At the r2SCAN+rVV10 level, Pnma Ca$_{2}$Si(100) covered by P6$_{3}$/mmc LiNbO$_{2}$(0001) shows a work of separation of 1.50 J/m², a shortest distance across of 2.39 Å and an interface dipole of -2.17 eV.
At the HSE06 + spin-orbit coupling level, the interface of Ga$_{0.25}$Al$_{0.75}$As with Al$_{0.5}$Ga$_{0.5}$As$_{0.875}$P$_{0.125}$, (001) orientation, at the in-plane lattice constant of GaAs shows an electron barrier from the first layer into the second of 0.0682 eV, a hole barrier from the first layer into the second of -0.101 eV, a calculated first layer's gap of 1.96 eV and a calculated second layer's gap of 1.93 eV.
At the r2SCAN+rVV10 level, Fd$\bar{3}$m LuRh$_{2}$(110) covered by Pm$\bar{3}$m BaNbO$_{3}$(110) shows a work of separation of 2.03 J/m², a shortest distance across of 2.17 Å and a contact potential of -1.31 eV.
According to an estimate of the branch point (r2SCAN+rVV10), GeInSe [R$\bar{3}$m] has a height of the branch point above the valence-band top of -0.07 eV.
At the r2SCAN+rVV10 level, I4/mmm Ba$_{4}$As$_{2}$O(001) covered by Pm$\bar{3}$m LaMg(100) shows a shortest distance across of 3.02 Å and an interface dipole of 0.747 eV.
At the r2SCAN+rVV10 level, P6$_{3}$/m Si$_{3}$N$_{4}$(10$\bar{1}$0) covered by I4/mmm BaO$_{2}$(001) shows a work of separation of 1.89 J/m², a shortest distance across of 1.57 Å and an interface dipole of -2.31 eV.
At the r2SCAN+rVV10 level, Fd$\bar{3}$m Si(110) covered by R$\bar{3}$ Y$_{6}$WO$_{12}$(11$\bar{2}$0) shows a work of separation of 1.33 J/m², a shortest distance across of 1.66 Å and an interface dipole of -2.27 eV.
At the r2SCAN with HSE06 band edges level, the InP(110)–La interface (remark: this method failed a lab check: a barrier's change between two contacts on one III–V crystal; this method failed a lab check: a barrier's change between two nitrides or other such compounds on Si or Ge) shows an electron barrier of 0.209 eV and a hole barrier of 1.13 eV.
At the r2SCAN+rVV10 level, 1L SnSe$_{2}$ contacted by 1T-TaS$_{2}$ shows a unrelaxed work of separation of 0.262 J/m², a spacing of 3.29 Å and a work function of the contact of 5.18 eV.
At the r²SCAN level, CaBe2Ge2-type Ir$_{2}$Si$_{2}$Y shows a net magnetic moment of 0.00 μB per atom.
According to r2SCAN+rVV10, P4/mmm FePt(001) on P4/nmm CaHI(001) (remark: this method failed a lab check: work of separation) has a work of separation of 0.602 J/m².
According to r2SCAN+rVV10 with HSE06 band edges, a film of F$\bar{4}$3m YPtSb(110) on Fm$\bar{3}$m KCl(100) has a valence offset (film less substrate) of 4.99 eV and a conduction offset (film less substrate) of -0.961 eV.